Calculated properties

crystal; case; theory; ⟨d(O–In)⟩ (defect O, 3 neighbors, 64-site cell, 1 k-point) [Å]; total spin moment m_spin [μB]
InP (indium(III) phosphide); nearest-neighbor O_{P}–Sn_{In} pair, charge 0, C3v symmetry; r²SCAN; 2.177; 0